We ran r2SCAN ΔSCF on r2SCAN+rVV10 geometries on an O atom (in CO2; bonded to C, and to Si of the surface; accepting an H bond from O) of reacted CO2 (turned into C2H3O2 (with CH3 from the slab, on Si)) on (101) surface of α-cristobalite SiO2 bearing 2.4 trimethylsiloxy and 2.4 OH groups per square nanometer (surface coverage 0.61 nm⁻²) (remark: its lab check passed, but had no case like this; one of several forms of this termination; other products may be lower) and found that its oxygen 1s ionisation energy referred to the adsorbate-free surface's vacuum level after calibration against a single measured line is 538.03 eV, its O 1s binding energy shift relative to the substrate peak is 0.76 eV, its O 1s initial-state shift vs. the substrate line is 0.98 eV and its final-state term of ΔE_B(O 1s) relative to the substrate peak is -0.22 eV.